Simulation summary

We ran r2SCAN on Cu2PtTi (I4/mmm, #139) and found that its largest atomic moment is 0.46 μB, its magnetisation is 0.00 T, its size of the spin polarisation at Fermi level is 0.00 % and its lead of parallel spins over the best other order is -5 meV per magnetic atom. We ran r2SCAN on Ni2C (P-3m1, #164) (remark: the magnetic order is undecided) and found that its largest atomic moment is 0.87 μB, its magnetisation is 0.58 T, its size of the spin polarisation at Fermi level is 73 % and its lead of parallel spins over the best other order is 4 meV per magnetic atom. When YBa2O4 (I4/mmm, #139) is calculated with r2SCAN, the largest atomic moment is 0.34 μB, the magnetisation is 0.09 T, the size of the spin polarisation at Fermi level is 30 % and the lead of parallel spins over the best other order is 6 meV per magnetic atom. We ran r2SCAN+U on Fe3Mg4Cu3Sb2O15 (P-62m, #189) (remark: the magnetic order is undecided) and found that its largest atomic moment is 3.78 μB, its magnetisation is 0.19 T and its lead of parallel spins over the best other order is -271 meV per magnetic atom. When CoY4Si2 (Pnma, #62) is calculated with r2SCAN, the largest atomic moment is 1.48 μB, the magnetisation is 0.00 T and the lead of parallel spins over the best other order is -14 meV per magnetic atom. When TiLuO3 perovskite is calculated with r2SCAN+U, the largest atomic moment is 0.68 μB, the magnetisation is 0.21 T and the lead of parallel spins over the best other order is 4 meV per magnetic atom. When Cu2Be2O5 (P1) is calculated with r2SCAN, the largest atomic moment is 0.64 μB, the magnetisation is 0.00 T, the size of the spin polarisation at Fermi level is 0.00 % and the lead of parallel spins over the best other order is -49 meV per magnetic atom. When FeLi2O3 (C2/m, #12) is calculated with r2SCANh, the largest atomic moment is 3.11 μB, the magnetisation is 0.00 T and the lead of parallel spins over the best other order is -70 meV per magnetic atom. When CoB (I41/amd, #141) is calculated with r2SCAN (remark: the magnetic order is undecided), the largest atomic moment is 0.34 μB, the magnetisation is 0.23 T, the size of the spin polarisation at Fermi level is 26 % and the lead of parallel spins over the best other order is 2 meV per magnetic atom. We ran r2SCAN+U on HfTi3O5 (P21/c) (remark: the magnetic order is undecided) and found that its largest atomic moment is 0.71 μB, its magnetisation is 0.00 T and its size of the spin polarisation at Fermi level is 4 %. When GaMnSi (P4mm, #99) is calculated with r2SCAN, the largest atomic moment is 2.38 μB, the magnetisation is 0.61 T, the size of the spin polarisation at Fermi level is 32 % and the lead of parallel spins over the best other order is 19 meV per magnetic atom. We ran r2SCAN+U+rVV10 on Ni3BiO6 (R-3, #148) and found that its largest atomic moment is 1.70 μB, its magnetisation is 0.11 T and its lead of parallel spins over the best other order is -12 meV per magnetic atom. When LaNi3Tc4O12 (Im-3) is calculated with r2SCAN, the largest atomic moment is 1.51 μB, the magnetisation is 0.00 T and the size of the spin polarisation at Fermi level is 0.00 %. When RuTlO4 (P42/mmc, #131) is calculated with r2SCAN, the largest atomic moment is 0.66 μB, the magnetisation is 0.00 T, the size of the spin polarisation at Fermi level is 0.00 % and the lead of parallel spins over the best other order is -45 meV per magnetic atom. We ran r2SCAN on TiPd6CaSe2S6 (R-3, #148) and found that its largest atomic moment is 0.64 μB, its magnetisation is 0.00 T, its size of the spin polarisation at Fermi level is 0.00 % and its lead of parallel spins over the best other order is -9 meV per magnetic atom. When InPtCo (Cmcm, #63) is calculated with r2SCAN, the largest atomic moment is 2.09 μB, the magnetisation is 0.51 T, the size of the spin polarisation at Fermi level is 27 % and the lead of parallel spins over the best other order is 6 meV per magnetic atom.